{"formula": "COS adsorbed on the clean m-ZrO2(-111) surface", "case": "molecular adsorption, coverage 0.75 nm⁻²", "xc": "ωB97M-V//r²SCAN+rVV10", "remark": "not checked against measurements", "Ead (negative values indicate attraction to the surface) [eV]": -1.52}
{"formula": "Rh(C2H4)2(C5H7O2) on O-precovered Rh(111) (10.2 O per nm²)", "case": "1.57 nm² cell, acac: acetylacetonate", "xc": "optB88-vdW//rev-vdW-DF2", "remark": "the same calculation in rev-vdW-DF2 missed its lab check on clean surfaces; includes a transfer of charge that depends on the cell, and is probably overstated", "adsorption energy, with more negative values meaning stronger binding [eV]": -1.84}